Computed values

AlMe3 adsorbed on a free monolayer of WS2, molecular adsorbate, areal density 0.72 nm⁻² / r2SCAN+rVV10 / shortest Al-S bond length between adsorbate and surface: 2.86 Å